First-principles data

crystal & space group & system & theory & remark & substitution energy [eV] \\
\hline
tetragonal Ni5SiAs & P4/mmm, No. 123 & substitutional Ge on the As site (Ge_{As}), 1/4 substitution & vdW-DF3-opt2 & doubtful: it includes the strain energy of another functional's geometry & -0.23 \\
monoclinic SiS2 & P21/c, No. 14 & substitutional Pt on the Si site (Pt_{Si}), 1/12 substitution & HSE06+D3(BJ) & doubtful: it includes the strain energy of another functional's geometry & 3.80 \\
inverse Heusler Fe2CoAl & - & substitutional Si on the Al site (Si_{Al}), 1/8 substitution & r2SCAN & doubtful & -0.36 \\
orthorhombic ordered In0.875Ga0.125P0.5As0.5 & Pmm2, No. 25 & substitutional S on the As site (S_{As}) (next to 4 In), 1/8 substitution & r2SCAN & doubtful & -0.14 \\
orthorhombic BaLaAgS3 & Cmcm, No. 63 & substitutional Se on the S site (Se_{S}) (5-fold site), 1/18 substitution & PBEsol & - & 0.21 \\
tetragonal ordered Mg3In0.5Al0.5 & P4/mmm, No. 123 & substitutional Cd on the Mg site (Cd_{Mg}) (next to 4 In and 8 Mg), 1/24 substitution & BLYP & doubtful: it includes the strain energy of another functional's geometry & 0.02 \\
damiaoite (PtIn2) & - & substitutional Cd on the In site (Cd_{In}), 1/16 substitution & LDA & doubtful: it includes the strain energy of another functional's geometry & 0.38 \\
CsCl-type CoSi & Pm-3m & Re substituting for Co, 1 in 16 & PBEsol & - & 0.65 \\
orthorhombic YScN2 & Pmm2, No. 25 & substitutional Si on the N site (Si_{N}) (site 6 of 8), 1/16 substitution & MACE-MPA-0+D3(BJ) (machine-learned potential) & - & 5.89 \\
hexagonal Ni2Ge & P63/mmc, No. 194 & substitutional Mn on the Ni site (Mn_{Ni}) (11-fold site), 1/24 substitution & PBEsol & - & 0.75 \\
TiAgCu4 & F-43m & Li substituting for Cu, 1 in 16 & PBEsol & - & 0.13 \\
stannite-type Cu2HgSnTe4 & - & substitutional Mo on the Cu site (Mo_{Cu}), 1/8 substitution & r²SCAN+rVV10+SOC & doubtful: it includes the strain energy of another functional's geometry & 2.50 \\
orthorhombic HfWSi & Pnma, No. 62 & substitutional Ga on the Si site (Ga_{Si}), 1/8 substitution & HSE06 & - & 0.78 \\
tetragonal Sc5Pt4Sn & P4/mmm, No. 123 & substitutional Ti on the Sc site (Ti_{Sc}) (site 3 of 3), 1/20 substitution & PBEsol & doubtful & 0.99 \\
tetragonal Ti2FePt2CuAl2 & P-4m2, No. 115 & substitutional Ni on the Cu site (Ni_{Cu}), 1/4 substitution & PBEsol & - & -0.43 \\
trigonal ordered Cd0.75Hg0.25Se0.25Te0.75 & P3m1, No. 156 & substitutional P on the Te site (P_{Te}) (next to 4 Cd), 1/12 substitution & r2SCAN & - & 1.58 \\
monoclinic Ca2LaRuO6 & Pc, No. 7 & substitutional Sr on the Ca site (Sr_{Ca}) (6-fold site), 1/8 substitution & HSE06 & not the ground state & 0.92 \\
tetragonal Ca2BiAs & P4/mmm, No. 123 & substitutional Sn on the Bi site (Sn_{Bi}), 1/8 substitution & optB88-vdW & - & 0.33 \\
La2RuCo3 & P63/mmc & Ag substituting for Ru, 1 in 6 & HSE06 & - & 0.72 \\
HfNiCuIn & F-43m & Sc substituting for Hf, 1 in 8 & BLYP & doubtful: it includes the strain energy of another functional's geometry & -0.51 \\
rhombohedral SnSb2Te4 & R-3m, No. 166 & substitutional Cr on the Sb site (Cr_{Sb}), 1/8 substitution & rVV10 & - & 0.45 \\
chalcopyrite AgAlS2 & I-42d & Cd substituting for Ag, 1 in 8 & PBEsol & - & 0.93 \\
trigonal In3B3P5As & P3m1, No. 156 & substitutional Si on the B site (Si_{B}) (next to 3 As and 1 P), 1/9 substitution & r2SCAN & - & -0.29 \\
hexagonal Au2SnBi & P-6m2, No. 187 & substitutional Si on the Bi site (Si_{Bi}), 1/8 substitution & r2SCAN & - & 0.44 \\
tetragonal Mg5PdAl & P4/mmm, No. 123 & substitutional Sn on the Mg site (Sn_{Mg}) (14-fold site), 1/20 substitution & PBEsol & - & -0.05 \\
monoclinic Sc4ZnS2 & P21/m, No. 11 & substitutional N on the S site (N_{S}), 1/8 substitution & PBEsol & - & 0.23 \\
rhombohedral ordered Mg0.2Cd0.2Hg0.6S & R3m, No. 160 & substitutional Se on the S site (Se_{S}) (next to 1 Cd and 3 Hg), 1/20 substitution & r2SCAN & - & 0.06 \\
tetragonal YVO4 & I41/amd, No. 141 & substitutional Sc on the Y site (Sc_{Y}), 1/6 substitution & PET-OMAD-S (machine-learned potential) & - & 1.10 \\
cubic Zr4N & Pm-3m, No. 221 & substitutional S on the N site (S_{N}), 1/8 substitution & SevenNet-0 (machine-learned potential) & - & 1.84 \\
triclinic TaWS3Se & P1, No. 1 & substitutional Bi on the Se site (Bi_{Se}) (next to 2 Ta and 1 W), 1/4 substitution & r2SCAN & doubtful: it includes the strain energy of another functional's geometry & 2.01 \\
monoclinic PoSbI & C2/m, No. 12 & substitutional Se on the I site (Se_{I}), 1/12 substitution & r²SCAN+D3(BJ) & - & 1.23 \\
A15 V3Pd & - & substitutional Ti on the vanadium site (Ti_{V}), 1/24 substitution & r²SCAN+SOC & doubtful: it includes the strain energy of another functional's geometry & -0.39 \\